Calculated properties

Formula & Space group & Case & experimental value & Method & Remark & Result \\
\hline
B2 NiGa & - & - & - & DFT-PBE & - & elastic constant C44 80.02 GPa; Drude plasma energy (mean over directions) 7.050 eV; resistivity times mean free path, ρλ (mean over directions) 7.247 10⁻¹⁶ Ω m²; Poisson's ratio (Hill average) 0.376 \\
hexagonal TiMo3N4 & P-6m2 & uniaxial [11-20] strain of -0.8% & - & DFT-PBEsol & - & lattice constant c 11.25 Å; density 8.396 g/cm³; mean distance to the nearest neighbour 2.127 Å; shortest distance from Mo to its first shell of neighbours 2.115 Å; longest distance from Mo to its first shell of neighbours 2.217 Å; mean transverse strain 0.182 % \\
Sn3GeS8 & - & isolated sheet, uniaxially strained by +1% along a shortest lattice vector & - & DFT-PBEsol & - & lattice constant a 3.617 Å; lattice constant b 12.38 Å; mean distance to the nearest neighbour 2.501 Å; height between the outermost atoms 3.026 Å; shortest distance from S to its first shell of neighbours 2.397 Å; longest distance from S to its first shell of neighbours 2.572 Å \\
GeBiSbS4 & - & isolated sheet, εyy = +4%, other strain components zero, y in-plane and ⊥ shortest lattice vector & - & rev-vdW-DF2 & doubtful & work function 6.3 eV \\
trigonal InAlN2 & P3m1 & - & - & DFT-r2SCAN & - & volume 13 Å³/atom \\
cubic CoGaAl & F-43m & - & - & SevenNet-l3i5 (machine-learned potential) & - & volume 15 Å³/atom \\
monoclinic Li2TaNbO6 & C2 & - & - & AM05 & doubtful & hole mass (harmonic mean over directions) 1.415 m_e \\
tetragonal KLaFeTaO6 & P4mm & - & - & DFT-PBEsol & not the ground state & formation energy -2.6 eV/atom \\
hexagonal MoN & P6_3/mmc & -0.8% biaxial strain parallel to (0001) & unstrained MoN (hexagonal): density = 9.2 g/cm³ (298 K) & DFT-PBEsol & - & lattice constant a 2.809 Å; lattice constant c 11.35 Å; density 9.415 g/cm³; mean distance to the nearest neighbour 2.140 Å; shortest distance from N to its first shell of neighbours 2.125 Å; longest distance from N to its first shell of neighbours 2.185 Å \\
rhombohedral GeMnO3 & R-3 & lattice parameters set to GeTiO3 values & unstrained GeMnO3 (orthorhombic, Pbca): ordered moment = 4.37 μB (for Mn, 1.1 K, Mn I site) & DFT (LDA) & - & largest spin moment on one atom 2.869 μB \\
tetragonal Pd5TlSe & P4/mmm & - & - & DFT (LDA) & - & volume 16 Å³/atom \\
tetragonal HfNbC2 & P4/mmm & lattice parameters set to TaNbC2 values & - & DFT-PBE & - & elastic Debye temperature 678.0 K \\
HfSSe & - & isolated sheet, under an in-plane biaxial strain of +2.4% & - & DFT-PBEsol & - & mean distance to the nearest neighbour 2.596 Å; height between the outermost atoms 2.931 Å; shortest distance from Hf to its first shell of neighbours 2.552 Å; longest distance from Hf to its first shell of neighbours 2.684 Å \\
Pd2Na & P63/mmc & -1.2% biaxial strain in the (0001) plane & - & DFT-PBE & - & density of states within about 0.4 eV of the Fermi level 0.615 states/eV per atom; energy relative to the unstrained cell 3.124 meV/atom; mean in-plane stress, positive in tension -2.161 GPa \\
Ga2AlSb3 & I-4m2 & -3% biaxial strain in the (001) plane & - & HSE06@PBE & - & computed band gap 1.2 eV \\
rhombohedral RuCo3Si4 & R3 & +2% (0001) biaxial strain, out-of-plane dimension fixed & - & DFT (LDA) & - & density of states within about 0.2 eV of the Fermi level 0.706 states/eV per atom; spin polarisation near the Fermi level -21.30 %; largest spin moment on one atom 0.163 μB \\
rhombohedral Sc2LaAlO6 & R3 & - & - & DFT-PBE & - & electron effective mass 1.38 m_e \\
orthorhombic HfZr2TiO8 & C222 & - & - & mBJ & - & computed smallest direct gap 3.954 eV \\
orthorhombic HfZrTi2O8 & Cmm2 & uniaxial [100] strain of +1% & - & MS2 & doubtful: the result may have an error that comes from the set-up or the analysis & electron effective mass 1.31 m_e \\
trigonal HfTaFe4 & P-3m1 & - & - & DFT-PBE & - & lattice constant a 4.865 Å; lattice constant c 7.948 Å \\
orthorhombic BaPbSn2O6 & Amm2 & - & - & DFT-PBEsol & without LO-TO splitting & highest zone-center phonon 690 cm-1 \\
rhombohedral HfTaCSi & R3m & - & - & MACE-MPA-0 (machine-learned potential) & - & bulk modulus 154 GPa \\
hexagonal Eu2YNi9Ga6 & P6/mmm & - & - & PBE+U & - & lattice constant a 9.058 Å; lattice constant c 3.942 Å \\
tetragonal NaNi2BiO4 & P4/nmm & - & - & PBE+U & - & formation energy -1.3 eV/atom \\
GaSb-I & - & +1% biaxial strain parallel to (001) & - & DFT-PBEsol & - & volume 29 Å³/atom \\
monoclinic TiSiN2O & Cc & +2.4% biaxial strain parallel to (010) & - & B3LYP & - & computed band gap 4.0 eV \\
orthorhombic SnGeSSe & Pmc2_1 & - & - & optB88-vdW & - & computed smallest direct gap 1.063 eV \\
rhombohedral MgSnN2 & R3m & at 7.5 GPa & - & DFT-PBE & - & lattice constant a 3.375 Å; lattice constant c 16.61 Å; density 5.200 g/cm³; mean distance to the nearest neighbour 2.029 Å; shortest distance from Sn to its first shell of neighbours 1.989 Å; longest distance from Sn to its first shell of neighbours 2.124 Å \\
trigonal CaMg2As2 & P-3m1 & +0.8% biaxial strain parallel to (0001) & - & PBE+D4 & - & energy relative to the unstrained cell -0.388 meV/atom; mean in-plane stress, positive in tension 1.162 GPa \\
monoclinic Al4PAsSb2 & Cm & - & - & DFT-r2SCAN & - & volume 25 Å³/atom \\
CuPt-ordered GaAlAs2 & - & - & - & DFT-PBEsol & - & lattice constant a 4.023 Å; lattice constant c 19.70 Å; density 4.450 g/cm³; mean distance to the nearest neighbour 2.461 Å; shortest distance from Al to its first shell of neighbours 2.459 Å; longest distance from Al to its first shell of neighbours 2.462 Å \\
SnBiSbTe4 & - & isolated sheet & - & HSE06@PBE & - & electron affinity 4.2 eV \\